First-principles data

formula, symmetry, method, remark, result
Cs2LiCdBr5, Cmc21, r2SCAN+rVV10, -, energy above the hull (EAH) 32 meV/atom; crystal binding energy relative to isolated atoms 2.97 eV atom⁻¹; D_calc 4.16 g/cm3
HoPr2K3O6, No. 12, HSE06, 4f levels left out, computed electronic band gap 5.17 eV
ReCe3N6, No. 36, HSE06, -, computed bandgap Eg for a single spin orientation 2.74 eV
WCrO4, No. 14, r2SCAN+U, -, bulk modulus 240 GPa
CaMg2OsH8, P-3m1, r2SCAN, -, energy above the hull (EAH) 14 meV/atom; crystal binding energy relative to isolated atoms 3.16 eV atom⁻¹; D_calc 4.12 g/cm3; spin-orbit-corrected formation energy per atom -0.463 eV atom⁻¹
Ni6AlSb, P4/mmm, r2SCAN, -, largest magnetic moment from the spin density integrated over an atomic sphere 0.20 Bohr magnetons
ZrPbRb2Se4, No. 10, r2SCAN+rVV10 shifted to the HSE06 gap, -, principal refractive index at 589 nm (axis nearly normal to the ab plane) 2.65; refractive index for 589 nm light polarised parallel to the b-axis 3.34; refractive index n at 3° from [100] (λ = 589 nm) 4.16
PdTa3N, No. 63, r2SCAN, "metallic, and in good metals electrons carry most of the heat", bulk modulus divided by modulus of rigidity 3.21; compressional wave velocity 4.90 km/s; shear-wave speed cs 2.30 km/s; average speed of sound 2.59 km/s; θ_Debye 315 K; minimal lattice thermal conductivity (k_min) 0.88 W/m-K